First-principles data

formula & symmetry & method & result \\
\hline
1T-Li₂NiO₂ & - & r2SCAN+U & mass density 4.18 g/cm^3; signed distance to the hull of all other phases (positive above) 0 meV/atom \\
In₄S₃(0 1 0) surface & Pnnm & r2SCAN+rVV10 & surface energy γ 0.38 J m-2 \\